When K3CuO2 in Ibam is calculated with GGA-PBEsol, the E_f is -1.00 eV/atom.